{"compound": "Hf3N8Ti2Zr3", "space_group": "Cm", "system": "neutral missing zirconium atom (site 2 of 3), 48-atom supercell, elemental reference states", "method": "PBEsol", "ΔE_f [eV]": 3.01}
{"compound": "NbRh", "space_group": "P21/m", "system": "(010) surface, 6.8 Å film", "method": "r2SCAN", "mean NN distance [Å]": 2.602, "film thickness (nucleus to nucleus) [Å]": 4.525, "min. internuclear distance [Å]": 2.600}
{"compound": "Br6GeMn2", "space_group": "C2/m", "system": "sheet, 2L", "method": "LDA+U", "total magnetic moment per atom [Bohr magnetons per atom]": 1.11}
{"compound": "CaMgAg4", "space_group": "F-43m", "system": "Au substituting for Mg, 1 in 4", "method": "r2SCAN+D3(BJ)", "N(E) within ~0.4 eV of E_F [states/eV per atom]": 0.435}
{"compound": "Bi2O6Se", "space_group": "Ccce", "method": "PBEsol", "calculated E_g [eV]": 2.15}
{"compound": "Au4Ti", "space_group": "C2/m", "method": "r2SCAN", "length of lattice vector a [Å]": 9.222, "lattice constant b [Å]": 3.984, "c-axis length [Å]": 6.522}
{"compound": "O5Sc2V", "space_group": "I-4", "system": "vanadium-site indium (4-fold site), 1 of 5 replaced", "method": "r2SCAN+rVV10", "total magnetization of the cell [μ_B]": 3, "highest spin magnetic moment among all atomic sites [μ_B]": 0.627}
{"compound": "BrHIY", "space_group": "R3m", "system": "sheet, 2L", "method": "LDA", "calculated lowest direct band-gap energy E_dir [eV]": 3.147}